Computed values

AlB$_2$NSb$_2$ in P3m1 by r2SCAN meta-GGA → mass per unit volume 5.352 g/cm3, average nearest-neighbor distance 1.987 Å, unit cell dimension a 3.532 Å, c-axis lattice parameter 8.793 Å, average distance from the Al site to its 3 nearest neighbors 2.094 Å
nickel trialuminide in P6$_3$/mmc by r2SCAN meta-GGA → mass per unit volume 4.104 g/cm3, average nearest-neighbor distance 2.426 Å, unit cell dimension a 4.164 Å, c-axis lattice parameter 7.523 Å, average distance from the Ni site to its 11 nearest neighbors 2.595 Å [experiment: NiAl3 (ε, Pnma): density 3.95 g/cm³]
Ni$_2$PdPtSi$_4$Ti$_4$ in Pm by HSE06 hybrid DFT → mass per unit volume 6.518 g/cm3, average nearest-neighbor distance 2.416 Å, unit cell dimension a 6.961 Å, b-axis length 4.020 Å, c-axis lattice parameter 6.976 Å, conventional-cell β 109.4 °
As$_2$Be$_2$Ge$_2$PSb in Pm, P1-type order, 50% pairs of dissimilar atoms by r2SCAN meta-GGA → mass per unit volume 4.714 g/cm3, average nearest-neighbor distance 2.293 Å, unit cell dimension a 6.692 Å, b-axis length 7.758 Å, c-axis lattice parameter 6.692 Å, conventional-cell β 109.1 °
AsF$_6$K$_2$Rb in Fm$\bar{3}$m by HSE06 hybrid DFT → mass per unit volume 2.898 g/cm3, average nearest-neighbor distance 2.351 Å, unit cell dimension a 9.314 Å, average distance from the K site to its 12 nearest neighbors 3.306 Å
Fe$_2$V$_2$W in R$\bar{3}$m by r2SCAN meta-GGA (remark: doubtful) → mass per unit volume 10.08 g/cm3, average nearest-neighbor distance 2.551 Å, unit cell dimension a 4.172 Å, c-axis lattice parameter 13.04 Å, average distance from the Fe site to its 8 nearest neighbors 2.574 Å
Ag2ZnGeS2Se2 in Fmm2 by HSE06 hybrid DFT → mass per unit volume 5.117 g/cm3, average nearest-neighbor distance 2.370 Å, unit cell dimension a 7.672 Å, b-axis length 7.913 Å, c-axis lattice parameter 12.31 Å, average distance from the Zn site to its 4 nearest neighbors 2.443 Å
HgZn3Se4 in I-42m by GGA-PBEsol → mass per unit volume 6.196 g/cm3, average nearest-neighbor distance 2.468 Å, unit cell dimension a 5.764 Å, c-axis lattice parameter 11.50 Å, average distance from the Hg site to its 4 nearest neighbors 2.640 Å